1. NH$_3$ on Mo(110) precovered with 1.7 ethylbenzene molecules per nm², 1.75 nm² cell, PhEt: ethylbenzene: rev-vdW-DF2 (remark: this method missed its lab check on clean surfaces; the search may have missed a lower arrangement of the layer; the clean surface's cell may differ in width) adsorption energy difference from the bare surface (positive if weaker) 0.27 eV
2. NH3 adsorbed on Ru(0001) precovered with 0.6 cymene per nm², 1.59 nm² cell, cymene: p-cymene: RPBE//rev-vdW-DF2 (remark: the same calculation in rev-vdW-DF2 missed its lab check on clean surfaces; the clean surface's cell may differ in width) adsorption energy difference from the bare surface (positive if weaker) 0.16 eV